Calculated properties

Task: estimate the HSE06@PBE result for Sn2S3Se [Cm] (+0.75% biaxial strain in the (100) plane).
Answer: calculated direct gap Eg,dir 1.864 eV

Experimentally, Y2O3 (Ia-3) at ambient pressure has a band gap of 5.6 eV (approximate value).
Task: estimate the HSE06@PBE result for Y2O3 (yttrium oxide) [R-3c] (under 2 GPa pressure).
Answer: calculated direct gap Eg,dir 6.315 eV

Q: What does HSE06@PBE give for CdMg3O4 [P-4m2]?
A: The calculated direct gap Eg,dir is 3.088 eV.

Q: What does DFT-HSE06 give for CsAgO [I4/mmm]?
A: The calculated direct gap Eg,dir is 2.728 eV.

Task: estimate the DFT-HSE06 result for GaAlN2 [Pmc21] (-2% uniaxial strain along [010]).
Answer: calculated direct gap Eg,dir 4.406 eV

Q: What does DFT-HSE06 give for a 2D sheet of ordered In0.5Ga0.5Te?
A: The calculated direct gap Eg,dir is 2.176 eV.

Q: What does HSE06@PBE give for Li5Cl4Br [Immm] (+1.2% biaxial strain in the (010) plane)?
A: The calculated direct gap Eg,dir is 6.795 eV.

Q: What does DFT-PBE give for ScCu4In3O8 [C2/m] (-1.6% (001) biaxial strain)?
A: The calculated direct gap Eg,dir is 0.854 eV.

Q: What does DFT-PBEsol give for CdZn6O7 [Imm2] (+2.4% (010) biaxial strain)?
A: The calculated direct gap Eg,dir is 0.241 eV.

Task: estimate the GW (G0W0@PBEsol) result for GeSi3C4 [P3m1] (-1.5% biaxial strain in the (0001) plane).
Answer: calculated direct gap Eg,dir 4.216 eV

Q: What does PBEsol0 give for ordered In0.25Sc0.75N [Pmm2]?
A: The calculated direct gap Eg,dir is 3.002 eV.

Q: What does HSE06@PBE give for GeSi4C5 [P3m1]?
A: The calculated direct gap Eg,dir is 3.890 eV.